amorphous SiO2 with 4.1 OH per nm², C atom (in a molecule with no bond to the surface; bonded to O and 2 C; one of 2 alike) of intact adsorbed hexafluoroacetylacetone (enol), coverage 0.69 per nm² by PBEsol ΔSCF on r2SCAN+rVV10 geometries (remark: not checked against measurements; one small patch, and a learned potential made the glass; the surface is metastable, as it has a lower form) => C 1s ΔBE (ref. C in gas-phase hfacH, bonded to O and 2 C, bonds to non-H atoms 1.31, 1.36 and 1.52 Å) -0.63 eV
rhombohedral Al5 Mo1 (R-3c, rhombohedral), Al vacancy, the 12c Al site by RPBE + dilute-defect thermodynamics (remark: not checked against measurements) => E_f,eff (low T, stoichiometric composition) 0.97 eV
InGaZnO4 in a low-density amorphous state at 4.75 g/cm³, In atom (with a share of the trapped electrons; neighbours O at 2.08, 2.11, 2.14 and 2.15 Å; nearest metal In at 2.96 Å; 1.88 Å from the defect) at an O vacancy (charge 0; the missing O was bonded to 3 In; nearest metals In at 1.7 Å, In at 1.9 Å, In at 2.0 Å, Zn at 3.1 Å and Zn at 3.4 Å) by LAK ΔSCF on r2SCAN geometries (remark: not checked against measurements; a learned potential made the glass) => XPS chemical shift ΔE_b of the In 3d level relative to its mean in the defect-free film -0.50 eV
surface-bound CH3C on the (10-15) facet of ruthenium, 1.35 nm² cell by optB88-vdW//rev-vdW-DF2 => average formation energy per adsorbed species at 0.7 per square nanometre, relative to CH4 and H2 in the gas phase 1.05 eV, average formation energy per adsorbed species at 3.0 per square nanometre, relative to CH4 and H2 in the gas phase 0.91 eV, average formation energy per adsorbed species at 4.4 per square nanometre, relative to CH4 and H2 in the gas phase 0.94 eV, average formation energy per adsorbed species at 5.9 per square nanometre, relative to CH4 and H2 in the gas phase 1.03 eV, average formation energy per adsorbed species at 7.4 per square nanometre, relative to CH4 and H2 in the gas phase 1.15 eV, average formation energy per adsorbed species at 8.9 per square nanometre, relative to CH4 and H2 in the gas phase 1.28 eV
amorphous Si3N4 with 4.3 NH2 and 4.3 NH per nm², reaction N-H* + Ru(EtCp)2 → N-Ru(EtCp)* + EtCpH (Ru(EtCp)2 = bis(ethylcyclopentadienyl)ruthenium) at a full inhibitor layer of dichlorodimethylsilane (bound by SiMe2Cl2 + H* → SiC2H6Cl* + HCl; 2.6 per nm²), less one molecule per cell,, 1.16 nm² cell, gas at 10 Pa by transition-state theory on rev-vdW-DF2//r2SCAN+rVV10 (remark: not checked against measurements; its edge-sharing tetrahedra may be unusually reactive; one patch of a glass that a learned potential made; the slab has a lower form; with estimated vibrations) => log10 of the net rate per site in s⁻¹ at 150 °C, for this reaction in the absence of competing ones -23.4, log10 of the net rate per site in s⁻¹ at 250 °C, for this reaction in the absence of competing ones -19.2, log10 of the net rate per site in s⁻¹ at 350 °C, for this reaction in the absence of competing ones -16.3
monoclinic P21/c HfO2, clamped to the polar phase's (011) plane at -1% biaxial strain, in its own lowest orientation by r2SCAN+rVV10 => theoretical density 9.901 g/cm³, effective frequency of the polar phonons 305 cm⁻¹
product complex (PC) for the ligand exchange RhCl3(g) + Zn(C2H5)2(g) → Rh(C2H5)Cl2(g) + Zn(C2H5)Cl(g), singlet by r2SCAN-D4//ωB97X-D3(BJ) (remark: not checked against measurements; a ground state's spin is unsure) => ΔH_298 with respect to the isolated reactants -340.9 kJ mol⁻¹
InAs(110) clean surface, reaction Ga(CH3)3(g) → Ga(CH3)2* + CH3* (dissociative adsorption; Ga(CH3)2 goes to the As atom and CH3 to the In atom) at two bonded surface atoms (bare In and bare As), 1.57 nm² cell by transition-state theory on RPBE//r2SCAN+rVV10 (remark: r2SCAN+rVV10 missed its lab check on barriers) => log10 of the gas-surface reaction rate in s⁻¹ per free site at a reactant gas pressure of 1 Torr and 400 °C -4.7, log10 of the gas-surface reaction rate in s⁻¹ per free site at a reactant gas pressure of 1 Torr and 550 °C -3.8, log10 of the gas-surface reaction rate in s⁻¹ per free site at a reactant gas pressure of 1 Torr and 700 °C -3.2
cubic Ni (Fm-3m, cubic), interstitial F, ferromagnetic, most stable site, F next to 4 Ni, F taken from HF with release of H2 by PBEsol on rescaled RPBE geometries (remark: not checked against measurements) => heat of solution without zero-point correction 4.66 eV, E_sol incl. RPBE ZPE 4.62 eV
bixbyite In2O3 (Ia-3, cubic), Ca substitutional on In, in its lowest form at each charge by DD-r2SCAN (remark: not checked against measurements) => lowest principal value of the elastic dipole tensor for q = -1, E_F = E_VBM (positive = expansive) 5.9 eV, second-largest principal value of the elastic dipole tensor P_ij at q = -1 with the Fermi level at the valence band edge (positive sign for expansion) 6.8 eV, largest principal elastic dipole component, q = -1, Fermi level referenced to and set at the VBM (positive sign for lattice dilation) 6.8 eV
Sn_W–V_Se complex in free-standing monolayer 2H-WSe2 by rev-vdW-DF2 (remark: such values missed their lab check) => E(0/1+) - E_VBM 0.01 eV, E_CBM - E(0/1+) 1.59 eV, (+1/0) charge transition level relative to the vacuum level -5.30 eV, E(1-/0) - E_VBM 0.81 eV, E_CBM - E(1-/0) 0.79 eV, (0/-1) charge transition level relative to the vacuum level -4.51 eV
H* + TiCl4* → HCl* + TiCl3* on Si-terminated C54-structured TiSi2(111) by r2SCAN+rVV10//rev-vdW-DF2 (remark: the same calculation in rev-vdW-DF2 missed its lab check) => transition-state energy relative to the separately adsorbed reactants 1.29 eV